Simulation summary

hafnium triselenide (P21/m), -3% (001) biaxial strain, out-of-plane dimension fixed / r2SCAN / DOS within ~0.2 eV of EF: 0.090 states/eV per atom
NiGeS2 (P4/nmm) / r²SCAN+rVV10 / DOS within ~0.2 eV of EF: 0.172 states/eV per atom
AlB4Sb3As2 (R3m) / WC / DOS within ~0.2 eV of EF: 0.184 states/eV per atom
PtPdGe2 (Pmn21) / LAK / DOS within ~0.2 eV of EF: 0.240 states/eV per atom
CeBiTe (P4/nmm), at the lattice parameters of LaBiTe / PBEsol+U+SOC / DOS within ~0.2 eV of EF: 2.979 states/eV per atom / highest spin magnetic moment among all atomic sites: 0.706 μ_B / maximum on-site orbital magnetic moment (absolute value): 1.195 μ_B
CrPt3 (P63/mmc) / PBEsol / DOS within ~0.2 eV of EF: 1.398 states/eV per atom / spin polarization near EF: 60.82 % / highest spin magnetic moment among all atomic sites: 2.369 μ_B; vs expt.: CrPt3 (Pm-3m): ordered moment 2.22 μB (for Cr, 300 K, ordered alloy)
FeCo3Pt3 (Cm), at the lattice parameters of FeCo3Ni3 / PBEsol / DOS within ~0.2 eV of EF: 1.300 states/eV per atom / spin polarization near EF: 9.37 % / highest spin magnetic moment among all atomic sites: 2.036 μ_B
CuAuSn (I4/mmm) / HSE12s / DOS within ~0.2 eV of EF: 0.248 states/eV per atom
NbRuCo4 (F-43m), +1.5% (111) biaxial strain, out-of-plane dimension fixed / PBEsol / DOS within ~0.2 eV of EF: 1.313 states/eV per atom / spin polarization near EF: -45.21 % / highest spin magnetic moment among all atomic sites: 1.438 μ_B / magnetocrystalline anisotropy energy (positive for an easy axis): -0.014 meV atom⁻¹ / E_MCA/V (easy axis positive): -0.184 MJ/m³ / mL (most magnetic element): 0.069 μ_B
Cd5S3SeTe (R3m), at 2 GPa / SOGGA11 / DOS within ~0.2 eV of EF: 0.102 states/eV per atom
NiRhTe (F-43m) / r2SCAN / DOS within ~0.2 eV of EF: 1.046 states/eV per atom / average Fermi velocity: 3.951 10⁵ m/s / elastic constant C11: 139.5 GPa / elastic constant C12: 144.6 GPa / elastic constant C44: -5.23 GPa
Al5SeS4 (Immm), at the lattice parameters of Sc5SeS4 / HSE06 / DOS within ~0.2 eV of EF: 0.367 states/eV per atom
Au7Ag2 (P-31m) / PBEsol+D3(BJ) / DOS within ~0.2 eV of EF: 0.253 states/eV per atom
WSnPtS6 (P3m1) / revTPSS / DOS within ~0.2 eV of EF: 0.171 states/eV per atom
Ni5GaAs (P4/mmm), at the lattice parameters of Ni5MgAs / LDA / DOS within ~0.2 eV of EF: 0.253 states/eV per atom
AlNiO3 (R3c) / rSCAN / DOS within ~0.2 eV of EF: 0.187 states/eV per atom / spin polarization near EF: 100 % / highest spin magnetic moment among all atomic sites: 0.915 μ_B
MgRuGa (Amm2) / vdW-DF-cx / DOS within ~0.2 eV of EF: 0.382 states/eV per atom
Ti4Ni2Si3Ge (Amm2), on the lattice of Ti4Pd2Si3Ge / N12 / DOS within ~0.2 eV of EF: 0.597 states/eV per atom
Hf4PtPd (P4/mmm), (001) plane strained biaxially by -0.75% / PBEsol / DOS within ~0.2 eV of EF: 0.542 states/eV per atom / energy relative to the unstrained structure: 1.288 meV atom⁻¹ / ⟨σ∥⟩ (tension positive): -1.356 GPa
BaCd2Al (Cmcm), at the lattice parameters of BaZn2Al / r2SCAN / DOS within ~0.2 eV of EF: 0.437 states/eV per atom
SrAu4Sb4 (I4/m) / r²SCAN+SOC / DOS within ~0.2 eV of EF: 0.236 states/eV per atom
Rh4AuIn3 (P4/mmm) / LDA / DOS within ~0.2 eV of EF: 0.571 states/eV per atom
CoPtSi (P63/mmc) / PBEsol / DOS within ~0.2 eV of EF: 0.582 states/eV per atom
SnIn2Se2Te2 (Imm2) / r2SCAN / DOS within ~0.2 eV of EF: 0.297 states/eV per atom
Cu3Ag3Sn2Sb2 (Pm) / r²SCAN-L (remark: doubtful) / DOS within ~0.2 eV of EF: 0.410 states/eV per atom
Pd3Ag2Cu2 (C2/m) / HSE06 / DOS within ~0.2 eV of EF: 0.186 states/eV per atom
MgHf2C (R3m), at the lattice parameters of MgTi2C / HISS / DOS within ~0.2 eV of EF: 0.478 states/eV per atom / average Fermi velocity: 3.931 10⁵ m/s
1T-TaS2 (P-3m1) / r²SCAN+D3(BJ) / DOS within ~0.2 eV of EF: 0.504 states/eV per atom / average Fermi velocity: 5.327 10⁵ m/s
Ti3Co2RuSi3 (Amm2) / BLYP (remark: doubtful: the average over energy may be far from the value at the Fermi level itself, and can even change the other way) / DOS within ~0.2 eV of EF: 0.668 states/eV per atom
CsMg2Pb2As3 (Pmmm) / WC / DOS within ~0.2 eV of EF: 0.140 states/eV per atom
rock-salt HgO (Fm-3m), started as I4/mmm / r2SCAN / DOS within ~0.2 eV of EF: 0.375 states/eV per atom / average Fermi velocity: 3.023 10⁵ m/s / total energy with respect to the NaCl-type structure: 0.00 meV atom⁻¹
Cr5Ir (P4/mmm) / r2SCAN (remark: doubtful) / DOS within ~0.2 eV of EF: 0.543 states/eV per atom / spin polarization near EF: 59.27 % / highest spin magnetic moment among all atomic sites: 2.002 μ_B